r2SCAN run on Ti₂V₃CN₄ (P6̄m2, no. 187) finished: density of states within about 0.2 eV of the Fermi level = 0.361 states/eV per atom, spin polarisation near the Fermi level = 44.31 %, shear modulus (Hill average) = 175.2 GPa, Young's modulus (Hill average) = 440.1 GPa, elastic constant C11 = 561.5 GPa, elastic constant C12 = 178.0 GPa
HSE03 run on EuLaZn₃In (P3m1, no. 156) finished: density of states within about 0.2 eV of the Fermi level = 0.596 states/eV per atom, spin polarisation near the Fermi level = -7.56 %, shear modulus (Hill average) = 22.23 GPa, Young's modulus (Hill average) = 56.32 GPa, elastic constant C11 = 89.39 GPa, elastic constant C12 = 25.08 GPa
PBEsol run on VWO₂ (R3̄m, no. 166) finished: density of states within about 0.2 eV of the Fermi level = 0.588 states/eV per atom, mean Fermi velocity = 3.594 10⁵ m/s
HSE06 run on BaCuSn₃ (I4mm, no. 107), biaxial ε_∥ = +0.5%, (100) plane finished: density of states within about 0.2 eV of the Fermi level = 0.222 states/eV per atom, energy relative to the unstrained cell = -2.133 meV/atom, mean in-plane stress, positive in tension = -0.705 GPa
LDA run on LaAuZnGa₂ (I4̄m2, no. 119), using the LaCuZnGa₂ cell parameters finished: density of states within about 0.2 eV of the Fermi level = 0.335 states/eV per atom
r2SCAN+SOC run on Ta₂PdAu₃ (P4mm, no. 99) finished: density of states within about 0.2 eV of the Fermi level = 0.573 states/eV per atom
HSE03 run on Pb₂GeSn (P3m1, no. 156), biaxial ε_∥ = -2.4%, (0001) plane finished: density of states within about 0.2 eV of the Fermi level = 0.132 states/eV per atom, energy relative to the unstrained cell = 10.86 meV/atom, mean in-plane stress, positive in tension = -2.145 GPa
rSCAN run on NbPdSi (P63/mmc) finished: density of states within about 0.2 eV of the Fermi level = 0.490 states/eV per atom